Simulation summary

crystal; system; theory; remark; result
otherwise adsorbate-free Si(001)-(2×1); "reaction Al(CH3)2* → AlCH3* + CH3* (decomposition of an adsorbed fragment; the group's CH3 moves to a surface Si atom that is three or more bonds from its site, and its Al atom bonds to a surface Si atom that is two bonds from its site) at the two atoms of one dimer (Si-Al(CH3)2 and Si-CH3), lateral cell area of 2.36 nm²"; HSE06-D3(BJ)//r²SCAN+rVV10; "not checked against measurements; the surface rearranged as it relaxed"; reaction energy (to the product, at the best site found) -1.38 eV
reaction cod* + O* → cyclo[CH2CH2CHCHCH2CHCHCH]* + OH* on Rh(211); cod: 1,5-cyclooctadiene; rev-vdW-DF2; not checked against measurements; reaction energy (each species adsorbed separately) -0.52 eV
the reaction cyclo[CH(SiI2)CHCHCHCH]* → cyclo[CH(SiI)CHCHCHCH]* + I* on Ni/Si-terminated NiSi(111); -; r²SCAN+rVV10//rev-vdW-DF2; not checked against measurements; reaction energy (each species adsorbed separately) -0.44 eV
surface step H₂O* + I* ⟶ HI* + OH* on tetragonal WSi₂(112) terminated by Si; -; RPBE//rev-vdW-DF2; not checked against measurements; reaction energy (each species adsorbed separately) 0.34 eV
Cu2O(100) with 5.6 bridging OH per nm² (a model of copper's native oxide); reaction O-H* + MoF6 → O-MoF5* + HF, 1.43 nm² cell; HSE06-D3(BJ)//r²SCAN+rVV10; "not checked against measurements; its electronic state is in doubt"; reaction energy (from the separated reactants to the adsorbed products) -1.96 eV
the reaction CH3CNCH2* → CH3CNCH* + H* on Ni-terminated δ-Ni2Si(100) (axes b < a < c); -; RPBE//rev-vdW-DF2; not checked against measurements; reaction energy (each species adsorbed separately) 0.42 eV
reaction Ti(N(CH3)2)2(NH3)Cl2* → Ti(N(CH3)2)2(HCl)(NH2)Cl* on N/Ti-terminated TiN(100); -; optB88-vdW//rev-vdW-DF2; this method puts whole depositions too far uphill; reaction energy (each species adsorbed separately) 1.44 eV
the reaction Al(MeCp)(CH3)* → Al(CH3)* + (MeCp)* on Al/Sc-terminated Al3Sc(111); -; optB88-vdW//rev-vdW-DF2; this method puts whole depositions too far uphill; reaction energy (each species adsorbed separately) -0.81 eV
elementary step SiClN(CH₃)₂* + * → SiN(CH₃)₂* + Cl* on C54-TiSi₂(111) with Si termination; -; optB88-vdW//rev-vdW-DF2; not checked against measurements; reaction energy (each species adsorbed separately) 0.41 eV
amorphous SiO2 with 4.1 OH per nm²; "reaction O-H* + MoOCl4 → O-MoOCl3* + HCl at a full inhibitor layer of acetic acid (bound by AcOH + OH* → C2H3O2* + H2O; 3.4 per nm²), 1.45 nm² cell"; HSE06-D3(BJ)//r²SCAN+rVV10; "not checked against measurements; one patch of a glass that a learned potential made; the slab has a lower form"; reaction energy (from the separated reactants to the adsorbed products) 0.17 eV
clean (110) surface of tungsten; "reaction MoO2Cl2 → MoOCl2* + O* at a full inhibitor layer of pyridine (bound by pyridine → C5H4N* + ½ H2; 4.7 per nm²), slab cell with a surface area of 1.48 nm²"; rev-vdW-DF2//r²SCAN+rVV10; "not checked against measurements; the inhibitors move aside, over an unknown barrier"; reaction energy (from the separated reactants to the adsorbed products) -1.21 eV
hydroxylated monoclinic ZrO2(-111), with 2.3 terminal OH, 2.3 bridging OH and 2.3 H2O per nm²; etch step *Zr + *OH + HBr(g) → *Zr-Br + H2O(g) (HBr turning OH into H2O), 1.33 nm² slab model; r²SCAN+rVV10; not checked against measurements; "reaction energy (from the separated reactants to the separated products) -0.53 eV; reaction energy (from the separated reactants to the adsorbed products, before desorption) -1.72 eV; desorption energy of the gaseous product 1.19 eV"